Calculated properties

| Crystal | Space group | Case | Theory | Remark | Surface energy [J m⁻²] |
|---|---|---|---|---|---|
| CdHg4S2Se3 | Imm2 | (100) surface, 6.4 Å film | BEEF-vdW | doubtful: it includes the strain energy of another functional's geometry | 0.25 |
| intermetallic La4RuIr (100) surface | Cmmm, orthorhombic | 4.7 Å film | DFT-PBEsol | - | 0.87 |